DFT results

Task: estimate the r²SCAN result for Bi2O6Te (space group Ccce).
Answer: enthalpy of formation -1.2 eV per atom

Task: estimate the HSE06 result for Al2Mg6Sr (space group P4/mmm).
Answer: computed bandgap 0.0 eV

Q: What does r²SCAN give for Au2CdNb (space group P4/mmm) (remark: without LO-TO splitting)?
A: The highest Γ-point phonon frequency is 186 1/cm.

Task: estimate the PBEsol result for HfPdPtSc (space group F-43m).
Answer: Debye temperature from elastic constants 229.0 K

Task: estimate the AM05 result for AlGa4InSb6 (space group P3m1).
Answer: enthalpy of formation -0.1 eV per atom

Q: What does PET-OMat-S (machine-learned potential) give for ThSi2-type YSi2 (space group I41/amd) (+1.5% biaxial strain in the (110) plane)?
A: The lowest zone-center optical phonon frequency (negative if imaginary) is 89.43 1/cm.

Task: estimate the PET-MAD-S 1.6 (machine-learned potential) result for AlAs4B3 (space group R3m) (pressure: 10 GPa) (remark: without LO-TO splitting).
Answer: highest Γ-point phonon frequency 725 1/cm

Q: What does MS1 give for BaGa2In2 (space group I4/mmm)?
A: The density of electronic states g(E) within roughly 0.2 eV on either side of the Fermi level is 0.248 states/eV per atom.